{"formula": "MnY2S4", "sg": "No. 36", "case": "magnetic ordering: ferromagnetic", "xc": "DFT-PBEsol", "magnetic moment [μB/atom]": 0.71}